Computed values

thermal ALD of Ru on Ru(0001) from Ru(chd)(CO)3, then O2, then CH3OH, doses: 10 Pa for 2 s then 100 Pa for 10 s then 100 Pa for 10 s, with 5 s purges, chd: 1,3-cyclohexadiene
functional: a mean-field microkinetic model on optB88-vdW//rev-vdW-DF2 (worse than guessing on published processes)
remark: this model missed its lab check; the model has no sink for the precursor's carbon, so any that stays limits growth
T_min of the ALD window (scan range 50–400 °C): 75 °C

Rh growth on Rh(111) by thermal ALD with successive exposures to (1,5-cyclooctadiene)(cyclopentadienyl)rhodium, NH₃ and H₂, doses: 10 Pa for 2 s then 100 Pa for 10 s then 100 Pa for 10 s, with 5 s purges, cod: 1,5-cyclooctadiene
functional: a mean-field microkinetic model on r2SCAN+rVV10//rev-vdW-DF2 (worse than guessing on published processes)
remark: this model missed its lab check; the model has no sink for the precursor's carbon, so any that stays limits growth; the slab's lower magnetic state isn't used; near this end, the cycles swing, perhaps falsely, and their mean is taken
T_min of the ALD window (scan range 50–400 °C): 200 °C